Computed values

[DFT-r2SCAN] SrTiO3 (STO) (space group Pm-3m), (100)-oriented surface, cubic perovskite structure, 15.6 Å slab, relaxed in the 1×1 cell, cut between atomic planes 1.95 Å apart, with Sr and O outermost on one side and Ti and O on the other, on the side cut with Ti and O outermost, for the Ti atom 0.09 Å below the outermost atom (remark: in r2SCAN the structure is unstable, or nearly so, even before it's strained; may depend on the slab's thickness): outward displacement from the ideal bulk position = -0.11 angstrom, displacement parallel to the surface from the ideal bulk site = 0.09 angstrom, q_Bader = 2.27 e, nearest Ti–O separation = 1.845 angstrom
[DFT-PBEsol] Mo (molybdenum) (space group Im-3m), kink in the [-111]-oriented step on the (211) surface, unreconstructed, from the vicinal (15 7 10) surface with kinks 8.1 Å apart and terraces 11.6 Å wide, mean over the Mo atoms with 12 neighbours within 3.25 Å: displacement u⊥ from the bulk lattice site (normal to the vicinal plane, positive outwards) = 0.03 angstrom, average change from bulk in the lengths of bonds to neighboring atoms = -0.9 %, centre of gravity of the occupied d states referenced to the Fermi energy = -2.59 eV
[DFT-PBEsol] Ir (iridium) (space group Fm-3m), step edge parallel to [1-10] between (110) terraces, unreconstructed, one layer high, from the vicinal (7 7 -1) surface with terraces 13.4 Å wide, for the Ir atom with 9 neighbours within 3.25 Å: displacement u⊥ from the bulk lattice site (normal to the vicinal plane, positive outwards) = -0.07 angstrom, average change from bulk in the lengths of bonds to neighboring atoms = -1.6 %, centre of gravity of the occupied d states referenced to the Fermi energy = -3.36 eV
[DFT-r2SCAN] IrO2 (space group P42/mnm), (100) surface, rutile-type structure, 18.0 Å slab, relaxed in the 1×1 cell, cut between atomic planes 0.53 Å apart, with O outermost on both sides, for the O atom 2.38 Å below the outermost atom (remark: r2SCAN probably overstates the clean faces' magnetism): outward displacement from the ideal bulk position = -0.06 angstrom, displacement parallel to the surface from the ideal bulk site = 0.07 angstrom, q_Bader = -0.87 e, nearest O–Ir separation = 1.931 angstrom, magnetic moment on the atom = 0.04 μB
[DFT-PBEsol] RuAl (ruthenium aluminide) (space group Pm-3m), kink in the [1-11]-oriented step on the (110) surface, unreconstructed, from the vicinal (10 7 -2) surface with kinks 12.0 Å apart and terraces 8.9 Å wide, the sort of kink that has 0.5 fewer Al atoms than the crystal and its terraces would have, for the Ru atom with 7 neighbours within 3.09 Å: displacement u⊥ from the bulk lattice site (normal to the vicinal plane, positive outwards) = -0.27 angstrom, average change from bulk in the lengths of bonds to neighboring atoms = -4.0 %, centre of gravity of the occupied d states referenced to the Fermi energy = -1.98 eV
[DFT-r2SCAN] BAs (boron arsenide) (space group F-43m), (111)-oriented surface, 19.3 Å slab, relaxed in the 1×1 cell, cut between atomic planes 2.07 Å apart, with B outermost on one side and As on the other, on the side cut with As outermost, for the B atom 0.60 Å below the outermost atom (remark: may depend on the slab's thickness): outward displacement from the ideal bulk position = 0.02 angstrom, displacement parallel to the surface from the ideal bulk site = 0.00 angstrom, q_Bader = 0.16 e, nearest B–As separation = 2.044 angstrom, magnetic moment on the atom = 0.00 μB
[DFT-PBEsol] W (tungsten) (space group Im-3m), step running along [0-11] that results from misorientation towards (100) on the (211) surface, unreconstructed, one layer high, from the vicinal (12 5 5) surface with terraces 15.5 Å wide, for the W atom with 7 neighbours within 3.28 Å: displacement u⊥ from the bulk lattice site (normal to the vicinal plane, positive outwards) = -0.22 angstrom, average change from bulk in the lengths of bonds to neighboring atoms = -3.5 %, centre of gravity of the occupied d states referenced to the Fermi energy = -2.13 eV
[DFT-PBEsol] Co (space group P63/mmc), step along [0001] on the (10-10) surface, unreconstructed, terrace ending in a close pair of planes, one layer high, from the vicinal (6-1-50) surface with terraces 13.5 Å wide, lowest-energy edge termination in PBEsol, whose least coordinated atom is Co with 7 neighbours, mean over the Co atoms with 10 neighbours within 2.92 Å: displacement u⊥ from the bulk lattice site (normal to the vicinal plane, positive outwards) = 0.01 angstrom, average change from bulk in the lengths of bonds to neighboring atoms = -0.5 %, centre of gravity of the occupied d states referenced to the Fermi energy = -2.13 eV, magnetic moment on the atom = 1.65 μB
[DFT-PBEsol] WSi2 (tungsten disilicide), step edge parallel to [1-11] between (110) terraces, C11b structure, unreconstructed, one layer high, from the vicinal (4 3 -1) surface with terraces 13.7 Å wide, third lowest-energy edge termination in PBEsol at midway chemical potentials, whose least coordinated atom is W with 5 neighbours, with 1 fewer Si atom per period than the crystal and its terraces would have, for the Si atom with 7 neighbours within 3.13 Å: displacement u⊥ from the bulk lattice site (normal to the vicinal plane, positive outwards) = -0.04 angstrom, average change from bulk in the lengths of bonds to neighboring atoms = -0.1 %